First-principles data

Q: What does scalar-relativistic Hartree-Fock give for an isolated neutral Tl–Pb atom pair (lowest potential curve found, separated-atom asymptote set to zero) (remark: not checked against measurements)?
A: The interaction energy ΔE$_{int}$ at 0.45 Å is 8537.2 eV, the interaction energy ΔE$_{int}$ at 0.5 Å is 5985.1 eV, the interaction energy ΔE$_{int}$ at 0.6 Å is 3209.8 eV, the interaction energy ΔE$_{int}$ at 0.7 Å is 1850.4 eV, the interaction energy ΔE$_{int}$ at 0.8 Å is 1107.6 eV and the interaction energy ΔE$_{int}$ at 0.9 Å is 685.4 eV.

Q: What does scalar-relativistic ωB97M-V give for an isolated pair of neutral Sc and Fe atoms (lowest electronic state found, relative to the separate atoms) (remark: not checked against measurements)?
A: The interaction energy ΔE$_{int}$ at 1.8 Å is 0.088 eV.

Task: estimate the scalar-relativistic MP2 result for an isolated neutral H–He atom pair (lowest potential curve found, separated-atom asymptote set to zero) (remark: not checked against measurements).
Answer: interaction energy ΔE$_{int}$ at 0.25 Å 39.09 eV, interaction energy ΔE$_{int}$ at 0.3 Å 26.77 eV, interaction energy ΔE$_{int}$ at 0.35 Å 19.24 eV, interaction energy ΔE$_{int}$ at 0.4 Å 14.46 eV, interaction energy ΔE$_{int}$ at 0.45 Å 11.32 eV and interaction energy ΔE$_{int}$ at 0.5 Å 9.147 eV

Task: estimate the scalar-relativistic LDA result for an isolated neutral Sb–Os atom pair (lowest potential curve found, separated-atom asymptote set to zero) (remark: not checked against measurements).
Answer: interaction energy ΔE$_{int}$ at 0.9 Å 473.2 eV and interaction energy ΔE$_{int}$ at 1 Å 298.6 eV

Q: What does scalar-relativistic PBE0 give for an isolated neutral He–Pd atom pair (lowest potential curve found, separated-atom asymptote set to zero) (remark: not checked against measurements)?
A: The interaction energy ΔE$_{int}$ at 0.3 Å is 811.6 eV, the interaction energy ΔE$_{int}$ at 0.35 Å is 562.4 eV, the interaction energy ΔE$_{int}$ at 0.4 Å is 395.0 eV, the interaction energy ΔE$_{int}$ at 0.45 Å is 281.8 eV, the interaction energy ΔE$_{int}$ at 0.5 Å is 204.3 eV and the interaction energy ΔE$_{int}$ at 0.6 Å is 112.5 eV.

Q: What does scalar-relativistic ωB97M-V give for an isolated neutral Ag–Cd atom pair (lowest potential curve found, separated-atom asymptote set to zero) (remark: not checked against measurements)?
A: The interaction energy ΔE$_{int}$ at 0.8 Å is 624.3 eV, the interaction energy ΔE$_{int}$ at 0.9 Å is 391.9 eV, the interaction energy ΔE$_{int}$ at 1 Å is 254.2 eV, the interaction energy ΔE$_{int}$ at 1.1 Å is 166.5 eV, the interaction energy ΔE$_{int}$ at 1.2 Å is 110.8 eV and the interaction energy ΔE$_{int}$ at 1.3 Å is 73.55 eV.

Task: estimate the scalar-relativistic PBE0 result for an isolated neutral Ru–Rh atom pair (lowest potential curve found, separated-atom asymptote set to zero) (remark: not checked against measurements).
Answer: interaction energy ΔE$_{int}$ at 0.3 Å 11559.1 eV, interaction energy ΔE$_{int}$ at 0.35 Å 7949.0 eV, interaction energy ΔE$_{int}$ at 0.4 Å 5467.2 eV, interaction energy ΔE$_{int}$ at 0.45 Å 3872.0 eV, interaction energy ΔE$_{int}$ at 0.5 Å 2836.9 eV and interaction energy ΔE$_{int}$ at 0.6 Å 1617.9 eV

Q: What does scalar-relativistic MP2 give for an isolated neutral Ru–Bi atom pair (lowest potential curve found, separated-atom asymptote set to zero) (remark: not checked against measurements; lacks spin-orbit coupling, which matters here)?
A: The interaction energy ΔE$_{int}$ at 2.4 Å is -1.457 eV.

Task: estimate the scalar-relativistic CCSD(T) result for an isolated neutral Na–Rh atom pair (lowest potential curve found, separated-atom asymptote set to zero) (remark: not checked against measurements).
Answer: interaction energy ΔE$_{int}$ at 2.2 Å -0.737 eV and interaction energy ΔE$_{int}$ at 2.4 Å -1.199 eV

Q: What does scalar-relativistic Hartree-Fock give for an isolated neutral C–S atom pair (lowest potential curve found, separated-atom asymptote set to zero) (remark: not checked against measurements)?
A: The interaction energy ΔE$_{int}$ at 0.8 Å is 67.61 eV, the interaction energy ΔE$_{int}$ at 0.9 Å is 38.05 eV, the interaction energy ΔE$_{int}$ at 1 Å is 19.23 eV, the interaction energy ΔE$_{int}$ at 1.1 Å is 7.887 eV, the interaction energy ΔE$_{int}$ at 1.2 Å is 1.357 eV and the interaction energy ΔE$_{int}$ at 1.3 Å is -2.146 eV.

Q: What does scalar-relativistic CCSD(T) give for an isolated neutral Sr–Bi atom pair (lowest potential curve found, separated-atom asymptote set to zero) (remark: not checked against measurements)?
A: The interaction energy ΔE$_{int}$ at 1 Å is 298.2 eV.

Task: estimate the scalar-relativistic r²SCAN result for an isolated neutral Rb–Re atom pair (lowest potential curve found, separated-atom asymptote set to zero) (remark: not checked against measurements).
Answer: interaction energy ΔE$_{int}$ at 0.8 Å 583.6 eV, interaction energy ΔE$_{int}$ at 0.9 Å 362.4 eV and interaction energy ΔE$_{int}$ at 1 Å 228.5 eV

Task: estimate the scalar-relativistic r²SCAN result for an isolated neutral He–As atom pair (lowest potential curve found, separated-atom asymptote set to zero) (remark: not checked against measurements).
Answer: interaction energy ΔE$_{int}$ at 2.2 Å 0.558 eV, interaction energy ΔE$_{int}$ at 2.4 Å 0.311 eV, interaction energy ΔE$_{int}$ at 2.6 Å 0.172 eV, interaction energy ΔE$_{int}$ at 2.8 Å 0.094 eV and interaction energy ΔE$_{int}$ at 3 Å 0.052 eV

Q: What does scalar-relativistic r²SCAN give for an isolated neutral Sc–Cs atom pair (lowest potential curve found, separated-atom asymptote set to zero) (remark: not checked against measurements)?
A: The interaction energy ΔE$_{int}$ at 1.2 Å is 88.28 eV, the interaction energy ΔE$_{int}$ at 1.3 Å is 62.41 eV, the interaction energy ΔE$_{int}$ at 1.4 Å is 44.31 eV, the interaction energy ΔE$_{int}$ at 1.5 Å is 31.44 eV, the interaction energy ΔE$_{int}$ at 1.6 Å is 22.30 eV and the interaction energy ΔE$_{int}$ at 1.8 Å is 11.07 eV.

Task: estimate the scalar-relativistic PBE0 result for an isolated pair of neutral Cr and Br atoms (lowest electronic state found, relative to the separate atoms) (remark: not checked against measurements).
Answer: interaction energy ΔE$_{int}$ at 2 Å -2.345 eV

Task: estimate the scalar-relativistic MP2 result for an isolated neutral B–Tc atom pair (lowest potential curve found, separated-atom asymptote set to zero) (remark: not checked against measurements).
Answer: interaction energy ΔE$_{int}$ at 0.9 Å 54.02 eV, interaction energy ΔE$_{int}$ at 1 Å 30.85 eV, interaction energy ΔE$_{int}$ at 1.1 Å 16.02 eV, interaction energy ΔE$_{int}$ at 1.2 Å 7.144 eV, interaction energy ΔE$_{int}$ at 1.3 Å 1.801 eV and interaction energy ΔE$_{int}$ at 1.4 Å -1.373 eV

Q: What does scalar-relativistic PBE0 give for an isolated pair of neutral As and La atoms (lowest electronic state found, relative to the separate atoms) (remark: not checked against measurements)?
A: The interaction energy ΔE$_{int}$ at 0.7 Å is 880.8 eV, the interaction energy ΔE$_{int}$ at 0.8 Å is 529.2 eV, the interaction energy ΔE$_{int}$ at 0.9 Å is 329.1 eV, the interaction energy ΔE$_{int}$ at 1 Å is 214.1 eV, the interaction energy ΔE$_{int}$ at 1.1 Å is 143.4 eV and the interaction energy ΔE$_{int}$ at 1.2 Å is 96.95 eV.

Q: What does scalar-relativistic r²SCAN give for an isolated pair of neutral Cu and As atoms (lowest electronic state found, relative to the separate atoms) (remark: not checked against measurements)?
A: The interaction energy ΔE$_{int}$ at 1.2 Å is 35.66 eV, the interaction energy ΔE$_{int}$ at 1.3 Å is 21.34 eV, the interaction energy ΔE$_{int}$ at 1.4 Å is 12.33 eV, the interaction energy ΔE$_{int}$ at 1.5 Å is 6.592 eV, the interaction energy ΔE$_{int}$ at 1.6 Å is 2.923 eV and the interaction energy ΔE$_{int}$ at 1.8 Å is -0.832 eV.

Q: What does scalar-relativistic Hartree-Fock give for an isolated neutral N–K atom pair (lowest potential curve found, separated-atom asymptote set to zero) (remark: not checked against measurements)?
A: The interaction energy ΔE$_{int}$ at 1.4 Å is 8.088 eV, the interaction energy ΔE$_{int}$ at 1.5 Å is 6.631 eV, the interaction energy ΔE$_{int}$ at 1.6 Å is 5.514 eV, the interaction energy ΔE$_{int}$ at 1.8 Å is 2.774 eV, the interaction energy ΔE$_{int}$ at 2 Å is 1.355 eV and the interaction energy ΔE$_{int}$ at 2.2 Å is 0.778 eV.

Task: estimate the scalar-relativistic CCSD(T) result for an isolated neutral Na–Ru atom pair (lowest potential curve found, separated-atom asymptote set to zero) (remark: not checked against measurements).
Answer: interaction energy ΔE$_{int}$ at 0.25 Å 5556.7 eV, interaction energy ΔE$_{int}$ at 0.3 Å 3618.5 eV, interaction energy ΔE$_{int}$ at 0.35 Å 2485.6 eV, interaction energy ΔE$_{int}$ at 0.4 Å 1783.2 eV, interaction energy ΔE$_{int}$ at 0.45 Å 1306.6 eV and interaction energy ΔE$_{int}$ at 0.5 Å 954.7 eV

Task: estimate the scalar-relativistic Hartree-Fock result for an isolated neutral V–Cu atom pair (lowest potential curve found, separated-atom asymptote set to zero) (remark: not checked against measurements).
Answer: interaction energy ΔE$_{int}$ at 0.2 Å 12073.2 eV, interaction energy ΔE$_{int}$ at 0.25 Å 7317.4 eV, interaction energy ΔE$_{int}$ at 0.3 Å 4712.4 eV, interaction energy ΔE$_{int}$ at 0.35 Å 3207.7 eV, interaction energy ΔE$_{int}$ at 0.4 Å 2283.3 eV and interaction energy ΔE$_{int}$ at 0.45 Å 1617.8 eV

Task: estimate the scalar-relativistic ωB97M-V result for an isolated neutral Ne–Ca atom pair (lowest potential curve found, separated-atom asymptote set to zero) (remark: not checked against measurements).
Answer: interaction energy ΔE$_{int}$ at 1.5 Å 6.947 eV, interaction energy ΔE$_{int}$ at 1.6 Å 4.571 eV, interaction energy ΔE$_{int}$ at 1.8 Å 2.030 eV, interaction energy ΔE$_{int}$ at 2 Å 0.986 eV, interaction energy ΔE$_{int}$ at 2.2 Å 0.554 eV and interaction energy ΔE$_{int}$ at 2.4 Å 0.354 eV

Task: estimate the scalar-relativistic Hartree-Fock result for an isolated neutral Li–F atom pair (lowest potential curve found, separated-atom asymptote set to zero) (remark: not checked against measurements).
Answer: interaction energy ΔE$_{int}$ at 1.2 Å -1.828 eV

Task: estimate the scalar-relativistic r²SCAN result for an isolated pair of neutral Sb and Pb atoms (lowest electronic state found, relative to the separate atoms) (remark: not checked against measurements).
Answer: interaction energy ΔE$_{int}$ at 0.4 Å 8992.9 eV, interaction energy ΔE$_{int}$ at 0.45 Å 6317.2 eV, interaction energy ΔE$_{int}$ at 0.5 Å 4596.8 eV, interaction energy ΔE$_{int}$ at 0.6 Å 2595.2 eV, interaction energy ΔE$_{int}$ at 0.7 Å 1511.6 eV and interaction energy ΔE$_{int}$ at 0.8 Å 916.1 eV

Task: estimate the scalar-relativistic CCSD(T) result for an isolated neutral Ta–Bi atom pair (lowest potential curve found, separated-atom asymptote set to zero) (remark: not checked against measurements; lacks spin-orbit coupling, which matters here).
Answer: interaction energy ΔE$_{int}$ at 2 Å 3.048 eV, interaction energy ΔE$_{int}$ at 2.2 Å -0.857 eV and interaction energy ΔE$_{int}$ at 2.4 Å -2.221 eV

Q: What does scalar-relativistic CCSD(T) give for an isolated pair of neutral Ti and Mn atoms (lowest electronic state found, relative to the separate atoms) (remark: not checked against measurements)?
A: The interaction energy ΔE$_{int}$ at 1.2 Å is 15.08 eV.

Q: What does scalar-relativistic LDA give for an isolated pair of neutral V and Zr atoms (lowest electronic state found, relative to the separate atoms) (remark: not checked against measurements)?
A: The interaction energy ΔE$_{int}$ at 2 Å is -4.753 eV.

Q: What does scalar-relativistic MP2 give for an isolated pair of neutral Be and Kr atoms (lowest electronic state found, relative to the separate atoms) (remark: not checked against measurements)?
A: The interaction energy ΔE$_{int}$ at 0.35 Å is 901.5 eV, the interaction energy ΔE$_{int}$ at 0.4 Å is 655.2 eV, the interaction energy ΔE$_{int}$ at 0.45 Å is 480.2 eV, the interaction energy ΔE$_{int}$ at 0.5 Å is 357.8 eV, the interaction energy ΔE$_{int}$ at 0.6 Å is 211.0 eV and the interaction energy ΔE$_{int}$ at 0.7 Å is 134.0 eV.

Q: What does scalar-relativistic CCSD(T) give for an isolated pair of neutral Mg and Tc atoms (lowest electronic state found, relative to the separate atoms) (remark: not checked against measurements)?
A: The interaction energy ΔE$_{int}$ at 0.6 Å is 564.7 eV, the interaction energy ΔE$_{int}$ at 0.8 Å is 218.5 eV, the interaction energy ΔE$_{int}$ at 1 Å is 95.21 eV, the interaction energy ΔE$_{int}$ at 1.1 Å is 62.56 eV, the interaction energy ΔE$_{int}$ at 1.2 Å is 40.80 eV and the interaction energy ΔE$_{int}$ at 1.3 Å is 27.04 eV.

Task: estimate the scalar-relativistic CCSD(T) result for an isolated neutral He–O atom pair (lowest potential curve found, separated-atom asymptote set to zero) (remark: not checked against measurements).
Answer: interaction energy ΔE$_{int}$ at 0.05 Å 3431.8 eV, interaction energy ΔE$_{int}$ at 0.07 Å 2215.1 eV, interaction energy ΔE$_{int}$ at 0.1 Å 1351.4 eV, interaction energy ΔE$_{int}$ at 0.125 Å 970.6 eV, interaction energy ΔE$_{int}$ at 0.15 Å 726.7 eV and interaction energy ΔE$_{int}$ at 0.2 Å 436.3 eV

Q: What does scalar-relativistic PBE0 give for an isolated pair of neutral Ru and In atoms (lowest electronic state found, relative to the separate atoms) (remark: not checked against measurements)?
A: The interaction energy ΔE$_{int}$ at 0.35 Å is 8457.7 eV, the interaction energy ΔE$_{int}$ at 0.4 Å is 5803.1 eV, the interaction energy ΔE$_{int}$ at 0.45 Å is 4160.8 eV, the interaction energy ΔE$_{int}$ at 0.5 Å is 3084.9 eV, the interaction energy ΔE$_{int}$ at 0.6 Å is 1764.1 eV and the interaction energy ΔE$_{int}$ at 0.7 Å is 1012.6 eV.

Task: estimate the scalar-relativistic CCSD(T) result for an isolated neutral Al–Ir atom pair (lowest potential curve found, separated-atom asymptote set to zero) (remark: not checked against measurements; lacks spin-orbit coupling, which matters here).
Answer: interaction energy ΔE$_{int}$ at 1.5 Å 9.167 eV, interaction energy ΔE$_{int}$ at 1.6 Å 4.528 eV, interaction energy ΔE$_{int}$ at 1.8 Å -0.771 eV and interaction energy ΔE$_{int}$ at 2 Å -2.823 eV